Computed values

* gaseous GaH2(SiMe3), name: dihydrido(trimethylsilyl)gallium: ωB97M-V//ωB97X-D3(BJ) Ga 4p AO contribution to the excess-electron MO (optimized anion) 78 %, Ga 4s AO contribution to the excess-electron MO (optimized anion) 6 %, Si 3p AO contribution to the excess-electron MO (optimized anion) 4 %, √⟨r²⟩ of the excess-electron orbital at the anion's equilibrium structure 2.3 Å